Simulation summary

r²SCAN predicts that the HfNbO3N (001) surface (space group P2_1, #4) has a surface energy σ of 1.53 J m⁻².

r²SCAN gives the (110) surface of Na3Ge3TaSi2O14 (space group P1) a surface energy σ of 1.15 J m⁻².

r2SCAN+rVV10 predicts that Th<sub>13</sub>O<sub>14</sub>Te<sub>12</sub> (space group I4/mmm) has a shear modulus of elasticity of 51 GPa and a tensile modulus of 127 GPa.

r2SCAN+U gives AgVO4 (space group P-1) a shear modulus of elasticity of 51 GPa and a tensile modulus of 132 GPa.